{"formula": "tetragonal Ba2HfS4", "sg": "No. 139", "xc": "r²SCAN+rVV10", "mass that the first step gives off as S [%]": 5.5}
{"formula": "monoclinic KEuPSe4", "sg": "No. 11", "xc": "r²SCAN+rVV10", "remark": "the magnetic order is undecided", "largest atomic moment [μB]": 6.84, "magnetisation [T]": 0.41, "size of the spin polarisation at Fermi level [%]": 62, "lead of parallel spins over the best other order [meV per magnetic atom]": 0.0}
{"formula": "LiBOF2", "sg": "Cmc21", "xc": "GGA-PBE", "magnetic moment [μB per atom]": 0.00}
{"formula": "cubic CsPdF3", "sg": "No. 221", "xc": "GGA-PBE", "largest atomic moment [μB]": 0.94, "magnetisation [T]": 0.00, "lead of parallel spins over the best other order [meV per magnetic atom]": -97}
{"formula": "monoclinic MnFeO(AsO4)", "sg": "No. 15", "xc": "r²SCAN+U", "gain of a non-collinear order over the lowest collinear one [meV per magnetic atom]": 1.5, "gain of a non-collinear order with the crystal held [meV per magnetic atom]": 2.5, "gain of the lowest order found, collinear or not, over the try's own [meV per magnetic atom]": 1.5, "lead of the lowest order, collinear or not, over parallel spins [meV per magnetic atom]": 91}
{"formula": "rhombohedral lithium hydride", "sg": "No. 160", "xc": "GGA-PBE", "formation energy [eV per atom]": -0.38, "measured": "LiH (Fm-3m): formation enthalpy = -91.23 kJ/mol"}
{"formula": "Hf7Ti5Sb4As2", "sg": "Immm", "xc": "r2SCAN meta-GGA", "formation energy [eV per atom]": -0.68}
{"formula": "trigonal Cu6I5Br", "sg": "No. 156", "xc": "HSE06 hybrid DFT", "computed band gap [eV]": 2.56}